DFT results

The (10-10) surface of RuNi (R-3m) (5.2 Å film) was studied in DFT-r2SCAN (remark: doubtful: it includes the strain energy of another functional's geometry), where its surface energy γ equals 2.72 J/m2.
Within DFT-PBE, a (100)-oriented HfNb3N4 surface (Imm2, #44) (4.5 Å film) is found to have a surface energy γ of 2.38 J/m2.
Within SevenNet-l3i5 (machine-learned potential), the (001) surface of rock-salt SnTe (Fm-3m) (9.4 Å film) is found to have a surface energy γ of 0.20 J/m2.
Within SevenNet-l3i5 (machine-learned potential), a (001)-oriented TaAsP surface (P2/m, #10) (12.0 Å film) is found to have a surface energy γ of 1.95 J/m2.
a (11-20)-oriented In2AlSb2As surface (P3m1, #156) (6.6 Å film) was studied in MACE-MPA-0 (machine-learned potential), where its surface energy γ equals 0.43 J/m2.
Within r2SCAN+rVV10, a (100)-oriented NbMoAs4 surface (C2/m, #12) (12.6 Å film) (remark: doubtful: it includes the strain energy of another functional's geometry) is found to have a surface energy γ of 0.46 J/m2.
Within PET-OMat-S (machine-learned potential), a (11-20)-oriented NiPd surface (R-3m, #166) (6.6 Å film) is found to have a surface energy γ of 1.73 J/m2.
The (101) surface of PdPb2 (I4/mcm) (11.1 Å film) was studied in DFT-PBE (remark: doubtful: it includes the strain energy of another functional's geometry), where its surface energy γ equals 0.42 J/m2.
a (10-10)-oriented wurtzite AlN surface (16.2 Å film) was studied in MEAM (force field), where its surface energy γ equals 1.61 J/m2.
The (010) surface of MnNiP (Pnma) (5.2 Å film) was studied in DFT-PBE (remark: doubtful: it includes the strain energy of another functional's geometry), where its surface energy γ equals 1.90 J/m2.
Within DFT-r2SCAN, a (001)-oriented alpha-cristobalite-like CO2 surface (7.1 Å film) is found to have a surface energy γ of -0.51 J/m2.
a (100)-oriented InBi surface (P4/nmm, #129) (7.3 Å film) was studied in DFT-PBEsol, where its surface energy γ equals 0.47 J/m2.